Computed values

gaseous ZrF4(thf)⁻, doublet, anion of: tetrafluoro(tetrahydrofuran)zirconium by ωB97X-D3(BJ) (remark: the ion is at best metastable) => largest fluorine–zirconium–oxygen bond angle 153 deg